Task: estimate the PET-OMAD-S+D3(BJ) (machine-learned potential) result for orthorhombic Hf₃Si₃N₈ in No. 44.
Answer: wavenumber of the lowest-lying optical phonon at the Brillouin zone centre (negative if imaginary) 86.45 cm^-1